silver aluminium telluride (space group I4̄2d, #122)
functional: the RPA on a second structure type (on r2SCAN's orbitals)
ΔE_RPA (α-NaFeO₂ type − this phase): 156 meV atom⁻¹
abs(E_RPA − E_RPA(α-NaFeO₂-type)): 156 meV atom⁻¹

chalcopyrite MgSiP2 (space group I-42d)
functional: the RPA on a second structure type (on r2SCAN's orbitals)
ΔE_RPA (α-NaFeO₂ type − this phase): 292 meV atom⁻¹
abs(E_RPA − E_RPA(α-NaFeO₂-type)): 292 meV atom⁻¹

TlCuSe2 (space group I-42d)
functional: the RPA on a second structure type (on r2SCAN's orbitals)
ΔE_RPA (α-NaFeO₂ type − this phase): 90 meV atom⁻¹
abs(E_RPA − E_RPA(α-NaFeO₂-type)): 90 meV atom⁻¹

chalcopyrite cadmium germanium diarsenide (space group I4̄2d, #122)
functional: the RPA on a second structure type (on r2SCAN's orbitals)
ΔE_RPA (α-NaFeO₂ type − this phase): 236 meV atom⁻¹
abs(E_RPA − E_RPA(α-NaFeO₂-type)): 236 meV atom⁻¹

BeHgTe₂ (space group I4̄2d, #122)
functional: the RPA on a second structure type (on r2SCAN's orbitals)
ΔE_RPA (α-NaFeO₂ type − this phase): 359 meV atom⁻¹
abs(E_RPA − E_RPA(α-NaFeO₂-type)): 359 meV atom⁻¹